DFT results

crystal  system  theory  remark  result
Ru(CH3C(O)CHC(CH2)O)(acac) adsorbed on Ru(10-15)  acac: acetylacetonate  rev-vdW-DF2  -  shortest Ru_ads–Ru_surf distance 2.47 Å; minimum adsorbate–surface C–Ru distance 2.17 Å; minimum adsorbate–surface O–Ru distance 1.96 Å; longest intra-adsorbate C-C bond length 1.51 Å; maximum Ru-O bond length within the adsorbate 2.13 Å; maximum C-O bond length within the adsorbate 1.35 Å
a-InGaZnO4 (low density, 5.24 g/cc)  In atom (bonded to 4 O and 1 H; to 5 O without the defect; 1.97 Å from the defect) at an O vacancy holding one H (charge +1; as H on metal; the missing O was bonded to 1 In, 1 Ga and 1 Zn; nearest metals Zn at 1.9 Å, In at 2.2 Å, Zn at 2.7 Å, Ga at 2.9 Å and In at 3.2 Å)  LAK on r2SCAN geometries  such values missed their lab check, which had only other elements; a learned potential made the glass  ¹¹⁵In NQCC (C_Q) 212 MHz
an interstitial O2 molecule in amorphous In-Ga-Zn oxide (In:Ga:Zn = 1:3:6)  at a site beside a void where it rests at charge 0 as a triplet O2 molecule, with O bonded to no metal, and O bonded to no metal, Fermi level at the conduction band minimum, against O2 gas  HSE  a learned potential made the glass; not checked against measurements, and a related check on crystals missed; without dispersion; one site in one model  formation energy at charge 0 0.57 eV; formation energy at charge -1 0.15 eV; formation energy at charge -2 -0.42 eV
amorphous oxide of In and Zn in the atomic ratio 1:5  O atom (bonded to 1 In and 3 Zn; 2.46 Å from the defect) at an O vacancy (charge +2; the missing O was bonded to 2 In and 2 Zn; nearest metals In at 1.8 Å, Zn at 2.2 Å, Zn at 2.5 Å, In at 2.9 Å and Zn at 3.2 Å)  r²SCAN  such values missed their lab check; a learned potential made the glass  C_Q (e²qQ/h) of ¹⁷O -2.52 MHz; η (EFG) 0.24